When Rh6Cu3Al46 in I4 is calculated with DFT (r2SCAN), the total magnetic moment per atom is 0.00 μ_B/atom.
We ran r²SCAN+rVV10 on lithium aluminium chloride in Cmcm and found that its total magnetic moment per atom is 0.00 μ_B/atom.
When Cs2Pt3Se4 in Fmmm is calculated with r²SCAN+rVV10, the total magnetic moment per atom is 0.00 μ_B/atom.
We ran PBE+D3 on NbSCl in R3m and found that its total magnetic moment per atom is 0.00 μ_B/atom.
When GaBrCl in C2/m is calculated with r²SCAN+D4, the total magnetic moment per atom is 0.00 μ_B/atom.
We ran DFT (r2SCAN) on Ba2Zn3As2O2 in I4/mmm and found that its total magnetic moment per atom is 0.00 μ_B/atom.
When potassium difluorodioxoiodate in Pca21 is calculated with DFT (r2SCAN), the total magnetic moment per atom is 0.00 μ_B/atom.
We ran DFT (PBEsol) on Pt3C2O2 in P-31m and found that its total magnetic moment per atom is 0.00 μ_B/atom.
When ZrSiP in Pnma is calculated with DFT (PBEsol), the total magnetic moment per atom is 0.00 μ_B/atom.
We ran hybrid DFT (HSE06) on Rb2CuGaF6 (rubidium copper gallium fluoride) in Fm-3m and found that its total magnetic moment per atom is 0.00 μ_B/atom.
We ran DFT (r2SCAN) on yttrium platinum borocarbide in I4/mmm and found that its total magnetic moment per atom is 0.00 μ_B/atom.
When TeICl in P21/m is calculated with r²SCAN+D4, the total magnetic moment per atom is 0.00 μ_B/atom.
We ran DFT (r2SCAN) on FeNbN2 in P63/mmc and found that its total magnetic moment per atom is 0.00 μ_B/atom.
We ran DFT (PBEsol) on HfGe (hafnium germanide) in Cmcm and found that its total magnetic moment per atom is 0.00 μ_B/atom.
When aluminium nitride in F-43m is calculated with r²SCAN+rVV10, the total magnetic moment per atom is 0.00 μ_B/atom.
We ran r²SCAN+rVV10 on KMgH2F in P4/mmm and found that its total magnetic moment per atom is 0.00 μ_B/atom.